Q: What does PET-OMAD-S (machine-learned potential) give for cubic ordered Al<sub>0.25</sub>Ga<sub>0.75</sub>Sb (P-43m, No. 215)?
A: The shear modulus (VRH average) is 27.01 GPa, the VRH Young's modulus is 68.30 GPa, the enthalpy of mixing ΔH<sub>mix</sub> from the F-43m end members GaSb and AlSb is 2.857 meV/atom, the Poisson's ratio ν<sub>H</sub> in the Hill approximation is 0.265, the empirical Vickers hardness estimate is 4.078 GPa and the longitudinal sound velocity v<sub>l</sub> (polycrystalline) is 4.014 km s⁻¹.

Q: What does DFT-PBEsol give for cubic ordered Ca<sub>3</sub>Sn<sub>0.5</sub>Ge<sub>0.5</sub>O (Fm-3m, No. 225) (remark: doubtful)?
A: The shear modulus (VRH average) is 50.00 GPa, the VRH Young's modulus is 118.0 GPa, the Poisson's ratio ν<sub>H</sub> in the Hill approximation is 0.180, the longitudinal sound velocity v<sub>l</sub> (polycrystalline) is 5.937 km s⁻¹, the polycrystalline transverse sound velocity is 3.707 km s⁻¹ and the Debye temperature from elastic constants is 439.6 K.

Task: estimate the MACE-MPA-0+D3(BJ) (machine-learned potential) result for monoclinic In<sub>5</sub>GaAs<sub>5</sub>P (Pm, No. 6).
Answer: shear modulus (VRH average) 22.60 GPa, VRH Young's modulus 60.31 GPa, max. Γ phonon freq. (computed cell) 328.6 cm^-1 and enthalpy of mixing ΔH<sub>mix</sub> from the Pm end members In<sub>5</sub>GaP<sub>6</sub> and In<sub>5</sub>GaAs<sub>6</sub> -3.223 meV/atom

Task: estimate the PET-MAD-S 1.6 (machine-learned potential) result for monoclinic Ta<sub>2</sub>NbTe<sub>6</sub> (C2/m, No. 12).
Answer: shear modulus (VRH average) 15.40 GPa and VRH Young's modulus 38.26 GPa

Q: What does DFT-PBEsol give for In3Ga2P2As3 (R3m)?
A: The shear modulus (VRH average) is 33.00 GPa, the VRH Young's modulus is 84.40 GPa, the elastic modulus C<sub>11</sub> is 111.0 GPa, the elastic modulus C<sub>12</sub> is 41.05 GPa, the elastic modulus C<sub>13</sub> is 35.49 GPa and the elastic modulus C<sub>33</sub> is 126.9 GPa.

Task: estimate the PET-OMAD-S (machine-learned potential) result for orthorhombic ordered Na<sub>1.5</sub>Li<sub>0.5</sub>CrO<sub>4</sub> (Amm2, No. 38).
Answer: shear modulus (VRH average) 16.47 GPa, VRH Young's modulus 43.29 GPa, max. Γ phonon freq. (computed cell) 966.2 cm^-1 and enthalpy of mixing ΔH<sub>mix</sub> from the Cmcm end members Na<sub>2</sub>CrO<sub>4</sub> and Li<sub>2</sub>CrO<sub>4</sub> 15.20 meV/atom

Task: estimate the PET-OMAD-S (machine-learned potential) result for AuCuSb2 (P-3m1).
Answer: shear modulus (VRH average) 23.86 GPa, VRH Young's modulus 65.84 GPa, elastic modulus C<sub>11</sub> 121.0 GPa, elastic modulus C<sub>12</sub> 77.12 GPa, elastic modulus C<sub>13</sub> 69.46 GPa and elastic modulus C<sub>33</sub> 148.9 GPa

Q: What does DFT (LDA) give for trigonal SnGe<sub>7</sub>Si<sub>4</sub> (P3m1, No. 156)?
A: The shear modulus (VRH average) is 46.22 GPa, the VRH Young's modulus is 114.6 GPa, the elastic modulus C<sub>11</sub> is 137.7 GPa, the elastic modulus C<sub>12</sub> is 43.70 GPa and the elastic modulus C<sub>13</sub> is 32.38 GPa.

Q: What does MACE-MPA-0+D3(BJ) (machine-learned potential) give for rhombohedral ordered LiTa<sub>0.5</sub>Nb<sub>0.5</sub>O<sub>3</sub> (R-3, No. 148)?
A: The shear modulus (VRH average) is 96.51 GPa, the VRH Young's modulus is 237.5 GPa, the elastic modulus C<sub>11</sub> is 275.2 GPa, the elastic modulus C<sub>12</sub> is 61.59 GPa, the elastic modulus C<sub>13</sub> is 98.95 GPa and the elastic modulus C<sub>33</sub> is 253.2 GPa.

Q: What does PET-MAD-S 1.6+D3(BJ) (machine-learned potential) give for monoclinic ordered InAs<sub>0.8</sub>Sb<sub>0.2</sub> (Cm, No. 8)?
A: The shear modulus (VRH average) is 23.10 GPa, the VRH Young's modulus is 60.68 GPa, the Poisson's ratio ν<sub>H</sub> in the Hill approximation is 0.313 and the empirical Vickers hardness estimate is 3.488 GPa.

Q: What does SevenNet-0 (machine-learned potential) give for monoclinic Li<sub>4</sub>H<sub>8</sub>O<sub>4</sub>Br<sub>3</sub>Cl (Pm, No. 6)?
A: The shear modulus (VRH average) is 11.80 GPa, the VRH Young's modulus is 30.37 GPa, the max. Γ phonon freq. (computed cell) is 3442 cm^-1, the enthalpy of mixing ΔH<sub>mix</sub> from the Cmcm end members LiH<sub>2</sub>OCl and LiH<sub>2</sub>OBr is 0.401 meV/atom, the Poisson's ratio ν<sub>H</sub> in the Hill approximation is 0.287 and the longitudinal sound velocity v<sub>l</sub> (polycrystalline) is 4.019 km s⁻¹.

Task: estimate the PBE+D3(BJ) result for tetragonal diindium pentatelluride (I4/m, No. 87).
Answer: shear modulus (VRH average) 16.49 GPa, VRH Young's modulus 39.79 GPa, elastic modulus C<sub>11</sub> 47.00 GPa, elastic modulus C<sub>12</sub> 6.86 GPa, elastic modulus C<sub>13</sub> 9.57 GPa and elastic modulus C<sub>33</sub> 58.63 GPa

Task: estimate the PET-OMat-S+D3(BJ) (machine-learned potential) result for triclinic ordered Mg<sub>0.5</sub>Zn<sub>0.5</sub>Br<sub>1.5</sub>Cl<sub>0.5</sub> (P-1, No. 2).
Answer: shear modulus (VRH average) 11.67 GPa, VRH Young's modulus 29.99 GPa, max. Γ phonon freq. (computed cell) 292.3 cm^-1, enthalpy of mixing ΔH<sub>mix</sub> from the C2/m end members MgZnCl<sub>4</sub> and MgZnBr<sub>4</sub> 9.589 meV/atom and Poisson's ratio ν<sub>H</sub> in the Hill approximation 0.285

Task: estimate the EAM (force field) result for L10 PdPt.
Answer: shear modulus (VRH average) 63.98 GPa, VRH Young's modulus 177.8 GPa, enthalpy of mixing ΔH<sub>mix</sub> with respect to pure Fm-3m platinum and Fm-3m palladium 12.12 meV/atom, Poisson's ratio ν<sub>H</sub> in the Hill approximation 0.390, longitudinal sound velocity v<sub>l</sub> (polycrystalline) 4.566 km s⁻¹ and polycrystalline transverse sound velocity 1.941 km s⁻¹

Q: What does PET-OMat-S (machine-learned potential) give for orthorhombic ZrTi<sub>2</sub>N<sub>3</sub> (Immm, No. 71)?
A: The shear modulus (VRH average) is 135.9 GPa, the VRH Young's modulus is 344.7 GPa, the Poisson's ratio ν<sub>H</sub> in the Hill approximation is 0.268, the longitudinal sound velocity v<sub>l</sub> (polycrystalline) is 8.448 km s⁻¹, the polycrystalline transverse sound velocity is 4.757 km s⁻¹ and the Debye temperature from elastic constants is 718.4 K.

Task: estimate the PET-MAD-S 1.6+D3(BJ) (machine-learned potential) result for triclinic ordered Cs<sub>0.5</sub>Rb<sub>0.5</sub>Sb<sub>2</sub>S<sub>4</sub> (P1, No. 1) (remark: doubtful: it relaxed to a cell whose proportions differ from the given one's by over 8%).
Answer: shear modulus (VRH average) 10.72 GPa, VRH Young's modulus 26.70 GPa, max. Γ phonon freq. (computed cell) 452.6 cm^-1, enthalpy of mixing ΔH<sub>mix</sub> from the P-1 end members CsSb<sub>2</sub>S<sub>4</sub> and RbSb<sub>2</sub>S<sub>4</sub> 1.602 meV/atom, Poisson's ratio ν<sub>H</sub> in the Hill approximation 0.246 and longitudinal sound velocity v<sub>l</sub> (polycrystalline) 2.770 km s⁻¹

Q: What does DFT (LDA) give for tetragonal ordered CsI<sub>0.5</sub>Br<sub>0.5</sub> (P4/mmm, No. 123)?
A: The shear modulus (VRH average) is 5.80 GPa, the VRH Young's modulus is 15.42 GPa, the enthalpy of mixing ΔH<sub>mix</sub> from the Fm-3m end members CsI and CsBr is 19.87 meV/atom, the Poisson's ratio ν<sub>H</sub> in the Hill approximation is 0.330, the longitudinal sound velocity v<sub>l</sub> (polycrystalline) is 2.359 km s⁻¹ and the polycrystalline transverse sound velocity is 1.190 km s⁻¹.

Task: estimate the PET-MAD-S 1.6 (machine-learned potential) result for triclinic ordered BaSe<sub>0.5</sub>S<sub>1.5</sub> (P1, No. 1).
Answer: shear modulus (VRH average) 13.09 GPa, VRH Young's modulus 34.85 GPa, max. Γ phonon freq. (computed cell) 474.9 cm^-1, enthalpy of mixing ΔH<sub>mix</sub> from the C2/c end members BaS<sub>2</sub> and BaSe<sub>2</sub> 11.56 meV/atom, Poisson's ratio ν<sub>H</sub> in the Hill approximation 0.331 and longitudinal sound velocity v<sub>l</sub> (polycrystalline) 3.582 km s⁻¹

Task: estimate the DFT-PBEsol result for orthorhombic ordered AlP<sub>0.5</sub>Sb<sub>0.5</sub> (Pmm2, No. 25).
Answer: shear modulus (VRH average) 35.75 GPa, VRH Young's modulus 90.95 GPa, Poisson's ratio ν<sub>H</sub> in the Hill approximation 0.272, empirical Vickers hardness estimate 5.398 GPa, longitudinal sound velocity v<sub>l</sub> (polycrystalline) 5.709 km s⁻¹ and polycrystalline transverse sound velocity 3.195 km s⁻¹

Task: estimate the PET-OMAD-S (machine-learned potential) result for trigonal TiMoC (P3m1, No. 156) (remark: doubtful: the cell is unstable against strain in DFT).
Answer: shear modulus (VRH average) 71.65 GPa, VRH Young's modulus 193.2 GPa, elastic modulus C<sub>11</sub> 394.6 GPa, elastic modulus C<sub>12</sub> 122.8 GPa, elastic modulus C<sub>13</sub> 123.8 GPa and elastic modulus C<sub>33</sub> 379.0 GPa

Task: estimate the SevenNet-0+D3(BJ) (machine-learned potential) result for monoclinic In<sub>5</sub>AlSb<sub>6</sub> (Cm, No. 8).
Answer: shear modulus (VRH average) 11.63 GPa, VRH Young's modulus 32.03 GPa, Poisson's ratio ν<sub>H</sub> in the Hill approximation 0.377 and empirical Vickers hardness estimate 1.756 GPa

Task: estimate the SevenNet-l3i5 (machine-learned potential) result for NiPtAg6Cu8 (Pm).
Answer: shear modulus (VRH average) 32.24 GPa, VRH Young's modulus 89.01 GPa, max. Γ phonon freq. (computed cell) 261.1 cm^-1 and enthalpy of mixing ΔH<sub>mix</sub> from the R3m end members PtAg<sub>3</sub>Cu<sub>4</sub> and NiAg<sub>3</sub>Cu<sub>4</sub> -6.855 meV/atom

Q: What does MACE-MPA-0+D3(BJ) (machine-learned potential) give for trigonal ordered SnSe<sub>0.25</sub>S<sub>1.75</sub> (P3m1, No. 156)?
A: The shear modulus (VRH average) is 24.84 GPa, the VRH Young's modulus is 61.61 GPa, the elastic modulus C<sub>11</sub> is 135.2 GPa, the elastic modulus C<sub>12</sub> is 45.83 GPa, the elastic modulus C<sub>13</sub> is 11.55 GPa and the elastic modulus C<sub>33</sub> is 35.30 GPa.

Q: What does SevenNet-0 (machine-learned potential) give for orthorhombic ordered TaW<sub>0.5</sub>Mo<sub>0.5</sub> (Immm, No. 71)?
A: The shear modulus (VRH average) is 42.98 GPa, the VRH Young's modulus is 121.7 GPa, the Poisson's ratio ν<sub>H</sub> in the Hill approximation is 0.416, the longitudinal sound velocity v<sub>l</sub> (polycrystalline) is 4.380 km s⁻¹, the polycrystalline transverse sound velocity is 1.657 km s⁻¹ and the Debye temperature from elastic constants is 217.6 K.

Q: What does PET-OMat-S (machine-learned potential) give for monoclinic ordered MgSn<sub>0.5</sub>Ge<sub>0.5</sub>N<sub>2</sub> (Pc, No. 7)?
A: The shear modulus (VRH average) is 72.72 GPa, the VRH Young's modulus is 183.4 GPa, the Poisson's ratio ν<sub>H</sub> in the Hill approximation is 0.261, the longitudinal sound velocity v<sub>l</sub> (polycrystalline) is 6.955 km s⁻¹, the polycrystalline transverse sound velocity is 3.953 km s⁻¹ and the Debye temperature from elastic constants is 553.6 K.

Task: estimate the PET-OMat-S (machine-learned potential) result for monoclinic TiMoAl<sub>6</sub> (C2/m, No. 12).
Answer: shear modulus (VRH average) 88.72 GPa and VRH Young's modulus 213.8 GPa

Q: What does PET-OMat-S (machine-learned potential) give for orthorhombic K<sub>2</sub>LiP (Cmcm, No. 63)?
A: The shear modulus (VRH average) is 10.70 GPa, the VRH Young's modulus is 26.90 GPa and the max. Γ phonon freq. (computed cell) is 509.8 cm^-1.

Q: What does PET-OMat-S (machine-learned potential) give for CoCu (P-6m2)?
A: The shear modulus (VRH average) is 65.43 GPa, the VRH Young's modulus is 174.1 GPa, the elastic modulus C<sub>11</sub> is 290.5 GPa, the elastic modulus C<sub>12</sub> is 159.5 GPa, the elastic modulus C<sub>13</sub> is 88.21 GPa and the elastic modulus C<sub>33</sub> is 295.2 GPa.

Q: What does DFT-PBE give for monoclinic Sc<sub>5</sub>GaN<sub>6</sub> (C2/m, No. 12)?
A: The shear modulus (VRH average) is 136.0 GPa and the VRH Young's modulus is 331.8 GPa.

Q: What does SevenNet-l3i5 (machine-learned potential) give for SrCoNiAs2 (I-4m2)?
A: The shear modulus (VRH average) is 21.80 GPa, the VRH Young's modulus is 57.71 GPa, the elastic modulus C<sub>11</sub> is 141.3 GPa, the elastic modulus C<sub>12</sub> is 38.97 GPa, the elastic modulus C<sub>13</sub> is 50.99 GPa and the elastic modulus C<sub>33</sub> is 43.48 GPa.

Q: What does MACE-MPA-0 (machine-learned potential) give for orthorhombic AlGaNP (Pmn2<sub>1</sub>, No. 31)?
A: The shear modulus (VRH average) is 43.11 GPa, the VRH Young's modulus is 111.0 GPa, the max. Γ phonon freq. (computed cell) is 521.5 cm^-1, the enthalpy of mixing ΔH<sub>mix</sub> from the Pmn21 end members Ga<sub>2</sub>NP and Al<sub>2</sub>NP is 44.48 meV/atom, the Poisson's ratio ν<sub>H</sub> in the Hill approximation is 0.287 and the empirical Vickers hardness estimate is 6.510 GPa.

Task: estimate the DFT-PBE result for zinc-blende InAs (F-43m) (remark: doubtful: the k-mesh, or the interpolation on it, may be too coarse).
Answer: shear modulus (VRH average) 18.84 GPa, VRH Young's modulus 50.05 GPa, elastic modulus C<sub>11</sub> 66.39 GPa, elastic modulus C<sub>12</sub> 39.73 GPa, elastic modulus C<sub>44</sub> 23.75 GPa and Poisson's ratio ν<sub>H</sub> in the Hill approximation 0.328
Measurements on InAs (F-43m) find a shear modulus of 28 GPa, a Young's modulus of 74 GPa, a C11 of 83.29 GPa (zinc blende, 300 K), a C12 of 45.26 GPa (single crystal, 293 K), a C44 of 39.6 GPa (single crystal, 300 K) and a Poisson's ratio of 0.3.